According to MS2, rhombohedral V$_{4}$Pt (R$\bar{3}$m, No. 166) (remark: doubtful: it includes the strain energy of another functional's geometry) has an E$_{form}$ of -0.3 eV atom⁻¹.
At the HSE06 level, tetragonal MoPd$_{2}$ (I4/mmm, No. 139) shows a N(E) within ~0.4 eV of E$_{F}$ of 0.567 states/eV per atom, a shear modulus (VRH average) of 96.61 GPa, an isotropic Young's modulus in the Voigt–Reuss–Hill (VRH) scheme of 252.6 GPa, a single-crystal elastic constant C11 of 410.1 GPa, a single-crystal elastic constant C12 of 98.14 GPa and a single-crystal elastic constant C13 of 155.9 GPa.
According to r2SCAN, tetragonal MoIr$_{2}$Ga (P4/mmm, No. 123) has a N(E) within ~0.4 eV of E$_{F}$ of 0.397 states/eV per atom.
At the MACE-MPA-0 (machine-learned potential) level, monoclinic lanthanum lutetium oxide (LaLuO$_{3}$) (P2/c, No. 13) (2 + 2 superlattice) shows an E$_{form}$ of -3.7 eV atom⁻¹.
At the BEEF-vdW level, tetragonal Ta$_{3}$Au (P4/mmm, No. 123) shows a N(E) within ~0.4 eV of E$_{F}$ of 0.908 states/eV per atom.
At the r2SCAN level, La2Lu2Si2O (I4/mmm) shows an average volume per atom of 23 A^3/atom.
At the PET-MAD-S 1.6 (machine-learned potential) level, trigonal Pt$_{2}$In$_{3}$ (P$\bar{3}$m1, No. 164) shows an E$_{form}$ of -0.6 eV atom⁻¹.
According to AM05, La2NiCuAs2 (P-6m2) has an E$_{form}$ of -1.0 eV atom⁻¹.
According to PET-OMat-S (machine-learned potential), hexagonal MgAuB$_{4}$ (P6/mmm, No. 191) (1 + 1 superlattice) has an E$_{form}$ of 0.3 eV atom⁻¹.
According to sX-LDA, tetragonal K$_{2}$Na$_{2}$PoTe (P4mm, No. 99) (1 + 1 superlattice) has a computed band gap of 1.7 eV.
At the rMS-RPBEl level, orthorhombic Hf$_{3}$Al (Pmmn, No. 59) shows a N(E) within ~0.4 eV of E$_{F}$ of 0.803 states/eV per atom.
According to r2SCAN, monoclinic ordered Hf$_{0.5}$Zr$_{0.5}$Ge$_{2}$ (C2/m, No. 12) (2 + 2 superlattice) has a mean nearest-neighbour (NN) distance of hafnium for a coordination number of 10 of 2.880 Å and a mean nearest-neighbour (NN) distance of zirconium for a coordination number of 10 of 2.889 Å.
According to rSCAN, Sr2MnZnO2Se2 (P3m1) has a net magnetization of 0.6 μB per atom.
At the MS0 level, orthorhombic BaMgPb (Pnma, No. 62) shows a computed band gap of 0.0 eV.
According to r2SCAN, tetragonal Ti$_{4}$ZnRh (P4/mmm, No. 123) (1 + 1 superlattice) has an average volume per atom of 16 A^3/atom.
At the PBEsol level, TiNbAl2 (P4/mmm) (3 + 3 superlattice) (remark: doubtful) shows a shear modulus (VRH average) of 71.57 GPa, an isotropic Young's modulus in the Voigt–Reuss–Hill (VRH) scheme of 183.1 GPa, a ν$_{H}$ of 0.279, a longitudinal sound speed in the polycrystalline material of 6.816 km s⁻¹, a shear sound speed (polycrystalline) of 3.775 km s⁻¹ and a Debye temperature from elastic constants of 495.9 K.